DFT results

When the neutral point defect V_Cr (14-fold site) in Cr8 Rh1 (I4/mmm) (27-atom simulation cell, Rh-rich chemical potentials) is calculated with PBEsol, the ΔE_f is 2.63 eV.

When the neutral point defect Ge_Ni (12-fold site) in Ge1 Ni6 Zn2 (P-62m) (27 atoms per supercell, pure elements as reference) is calculated with r2SCAN, the ΔE_f is 0.39 eV.

When the neutral point defect V_Pt in Pt2 Sr1 Zn4 (P42/mnm) (28 atoms per supercell, pure elements as reference) is calculated with MACE-MPA-0 (machine-learned potential), the ΔE_f is 1.80 eV.

We ran LDA on the neutral point defect Te_P in La2 P1 Te1 (R3m) (28 atoms per supercell, pure elements as reference) (remark: doubtful: it includes the strain energy of another functional's geometry) and found that its ΔE_f is -0.13 eV.

When the neutral point defect V_Zr in P1 Ru1 Zr1 (P31m) (27 atoms per supercell, pure elements as reference) is calculated with r2SCAN, the ΔE_f is 2.97 eV.

When the neutral point defect V_Ge in Al6 Ge2 Rh1 (P31m) (54 atoms per supercell, pure elements as reference) is calculated with r2SCAN (remark: doubtful), the ΔE_f is 1.13 eV.

When the neutral point defect Ag_Sn in Ag2 Cu1 Se4 Sn1 (I-42m) (32 atoms per supercell, pure elements as reference) is calculated with r2SCAN, the ΔE_f is 2.14 eV.

We ran r2SCAN on a neutral Ni vacancy (site 2 of 3) in Fe4RhNi3 (Pmma) (32-atom cell, from the pure elements) and found that its ΔE_f is 1.70 eV.

We ran PET-OMat-S (machine-learned potential) on the neutral point defect V_Ga in ordered FeGa0.5Al0.5 (Fm-3m) (32 atoms per supercell, pure elements as reference) and found that its ΔE_f is 1.75 eV.

When the neutral point defect V_Zn (next to 1 Se and 3 Te) in S1 Se2 Te2 Zn5 (Cm) (30 atoms per supercell, pure elements as reference) is calculated with r²SCAN+D4, the ΔE_f is 2.75 eV.

We ran r²SCAN+SOC on a neutral Ir vacancy in V2Ru5Ir (Amm2) (32-atom cell, from the pure elements) and found that its ΔE_f is 2.95 eV.

When the neutral point defect V_Ba in Ba2 Bi1 O6 Yb1 (R-3) (30 atoms per supercell, pure elements as reference) is calculated with r2SCAN (remark: doubtful), the ΔE_f is 9.30 eV.

We ran LDA on the neutral point defect V_Ge in Co2 Ge1 La5 (Fmmm) (32 atoms per supercell, pure elements as reference) (remark: doubtful: it includes the strain energy of another functional's geometry) and found that its ΔE_f is 2.35 eV.

We ran PBEsol on the neutral point defect V_N in Ga1 Hf3 N1 (Cmcm) (30 atoms per supercell, pure elements as reference) and found that its ΔE_f is 4.72 eV.

We ran r2SCAN on the neutral point defect Al_Sc (8-fold site) in Ag2 Al1 Sc4 Zn1 (R-3m) (32 atoms per supercell, pure elements as reference) and found that its ΔE_f is 0.56 eV.

We ran r2SCAN on a neutral La vacancy in La6Ga2NO (Fm-3m) (30-atom cell, from the pure elements) and found that its ΔE_f is 1.45 eV.